Simulation summary

| formula | system | theory | remark | result |
|---|---|---|---|---|
| amorphous Al2O3 surface with 7.2 fluorine atoms per square nanometer | etch step *AlF2 + *O + HF(g) + H2O(g) → *AlF2-F + *O-H + H2O(g), where F is shared with Al (HF splitting its H-F bond over AlF2 and O, with H2O as the proton's relay), site with one Al initially bonded to two F (1.65, 1.72 Å) and two O (1.79, 1.82 Å), cell area 1.11 nm² | HSE06-D3(BJ)//r2SCAN+rVV10 | one patch of a glass that a learned potential made; one site of one small amorphous model; other bonds change too; the surface is metastable, as it has a lower form | calculated E_g (thin slab with surface states, after the step, any gaseous product desorbed) 5.63 eV; E_HOMO − E_vac of the slab (after the step, any gaseous product desorbed) -9.41 eV; lowest unoccupied energy level of the slab relative to vacuum after the reaction step and removal of any gaseous product -3.78 eV |
| β-Si3N4(0001) with a mixed termination of 6.0 NH2 nm⁻² and 6.0 NH nm⁻² | etch step (*N)2SiF2 + PF3(g) → (*N)SiF3 + *N(PF2) (PF3 breaking the Si-N back bond; once the site has reacted with 1 HF; the site also has a dative bond to *NH2), 1.50 nm² supercell | HSE06-D3(BJ)//r2SCAN+rVV10 | other bonds change too | calculated thin-slab energy gap with the products still on the surface, taking surface states into account 4.51 eV |
| clean monoclinic ZrO2(-111) surface | etch step F2(g) → F (on 1 O and 1 Zr) + F (on 1 Zr), with the surface's Zr-O parted (F2 breaking its F-F bond), 1.33 nm² supercell | r2SCAN+rVV10 | - | calculated E_g of the thin slab before reaction, surface states included 4.16 eV; calculated thin-slab energy gap with the products still on the surface, taking surface states into account 2.83 eV |
| Ge(110):H (1 H per top Ge) | etch step (*Ge)(*GeH)2GeF + HF(g) + HF(g) → (*GeH)2GeF2 + *GeH + HF(g) (HF breaking the Ge-Ge back bond, with a second HF as the proton's relay), 1.36 nm² supercell | r2SCAN+rVV10 | its k-points omit Γ, so the gap may be too wide | calculated E_g of the thin slab before reaction, surface states included 2.13 eV; calculated E_g (thin slab with surface states, after the step, any gaseous product desorbed) 2.15 eV |
| hydroxylated w-ZnO(0001) with 5.6 bridging OH nm⁻² | reaction O-ZnCl* + H2O → O-Zn(OH)* + HCl (co-reactant's ligand exchange; following O-H* + ZnCl2 → O-ZnCl* + HCl; the grafted Zn is bonded to one O and one OH of the surface), 1.08 nm² surface cell | HSE06-D3(BJ)//r2SCAN+rVV10 | other bonds change too; the polar slab has an unscreened field; the reference surface relaxed to a lower form; the surface rearranged as it relaxed | calculated post-reaction bandgap of the thin slab with surface states included and any volatile product desorbed 2.81 eV; E_HOMO − E_vac of the slab after the reaction step with any gaseous product removed -6.17 eV; slab LUMO energy relative to vacuum after the reaction step (any gaseous product removed) -3.36 eV |
| α-cristobalite SiO2(101) slab with 4.9 single Si–OH groups per square nanometer of surface | reaction O-Si(NMe2)3* + NH3 → O-Si(NH2)(NMe2)2* + HNMe2 (co-reactant's ligand exchange; following O-H* + Si(NMe2)4 → O-Si(NMe2)3* + HNMe2; the grafted Si is bonded to one O of the surface), 1.63 nm² surface cell | HSE06-D3(BJ)//r2SCAN+rVV10 | - | calculated thin-slab E_g including surface states prior to reaction 5.31 eV; E_HOMO − E_vac of the slab before the reaction step -6.05 eV; E_LUMO − E_vac of the slab before reaction -0.75 eV; calculated energy gap of the thin slab including surface states at the reaction's saddle point 4.61 eV; calculated post-reaction bandgap of the thin slab with surface states included and any volatile product desorbed 5.20 eV; E_HOMO − E_vac of the slab after the reaction step with any gaseous product removed -6.02 eV |
| (10-10) face of GaN with all outermost Ga singly NH2-terminated and all outermost N singly H-terminated | reaction N-GaMe2* + N → N-GaMe(CH2)* + NH (hydrogen abstraction by a radical; following N-H* + GaMe3 → N-GaMe2* + CH4; the grafted Ga is bonded to one N and one NH2 of the surface), 0.99 nm² surface cell | r2SCAN+rVV10 | - | calculated thin-slab E_g including surface states prior to reaction 2.56 eV; calculated energy gap of the thin slab including surface states at the reaction's saddle point 2.33 eV; calculated post-reaction bandgap of the thin slab with surface states included and any volatile product desorbed 2.50 eV |
| F-Si(100) surface (2×1, 1 F on each dimer atom) | etch step (*Si)2(*SiF)SiF → the surface without it + SiF2(g) (SiF2 leaving, with its neighbour's F; biaxially strained by +2%), 1.23 nm² supercell | HSE06-D3(BJ)//r2SCAN+rVV10 | its k-points omit Γ, so the gap may be too wide | calculated E_g of the thin slab before reaction, surface states included 1.84 eV; E_HOMO − E_vac of the slab before reaction -7.25 eV; vacuum-aligned LUMO level of the starting slab -5.41 eV |
| bare monoclinic HfO2(-111) | reaction BCl3 → BCl2* + Cl* (dissociative adsorption), 1.31 nm² surface cell | HSE06-D3(BJ)//r2SCAN+rVV10 | - | calculated thin-slab E_g including surface states prior to reaction 5.62 eV; E_HOMO − E_vac of the slab before the reaction step -7.55 eV; E_LUMO − E_vac of the slab before reaction -1.94 eV; calculated energy gap of the thin slab including surface states at the reaction's saddle point 5.65 eV; calculated E_LUMO − E_HOMO of the thin slab with the products on the surface (surface states counted) 5.33 eV |
| Si0.5Ge0.5(100)-(2×1), with one H on each dimer atom | etch step (*Si)2SiH2 → the surface without it + SiH2(g) (SiH2 leaving; once the site has reacted with 1 H2), at the Si that starts bonded to H at 1.49, H at 1.49, Si at 2.35 and Si at 2.35 Å, whose 2.35 Å bond breaks, 1.22 nm² cell | HSE06-D3(BJ)//r2SCAN+rVV10 | its k-points omit Γ, so the gap may be too wide; one random arrangement of the alloy | calculated E_g of the thin slab before reaction, surface states included 2.15 eV; E_HOMO − E_vac of the slab before reaction -5.28 eV; vacuum-aligned LUMO level of the starting slab -3.13 eV; calculated E_g (thin slab with surface states, after the step, any gaseous product desorbed) 1.12 eV; E_HOMO − E_vac of the slab (after the step, any gaseous product desorbed) -5.35 eV; lowest unoccupied energy level of the slab relative to vacuum after the reaction step and removal of any gaseous product -4.22 eV |